At the LDA level, Ge2TeSe4S2 (C2) shows a lowest optical phonon frequency at Γ (imaginary shown as negative) of 60.77 1/cm.